rev-vdW-DF2//r2SCAN+rVV10 run on (NH2 + H)/AlN(10-10) (1 NH2 per top Al site, 1 H per top N site), etch step *Al + *NH2 + HCl(g) → *Al-Cl + NH3(g) (HCl turning NH2 into NH3; once the site has reacted with 1 HCl), 0.93 nm² slab model (remark: not checked against measurements; a better way to the gas may need less; includes a rearrangement after desorption; includes the relief of any strain from the step before) finished: desorption energy E_des of the volatile product = -1.93 eV
r2SCAN with HSE06 band edges run on ordered Sc0.125Al0.875N in Cm, No. 8, Mn replacing Sc, ordered phase of the alloy, optimal growth conditions for incorporation, chemical potentials of -0.43 eV (Mn) and -3.33 eV (Sc) relative to their elemental references (remark: the host itself is unstable; the chemical potentials are unsure; not checked against measurements) finished: ΔEf(q = +2) with the Fermi energy at the VBM = -3.52 eV, ΔEf(q = +1) with the Fermi energy at the VBM = -2.01 eV, ΔEf(q = 0) with the Fermi energy at the VBM = 0.11 eV, ΔEf(q = -1) with the Fermi energy at the VBM = 2.99 eV, ΔEf(q = -2) with the Fermi energy at the VBM = 9.05 eV, defect formation energy E^f for a mid-gap Fermi level = 0.11 eV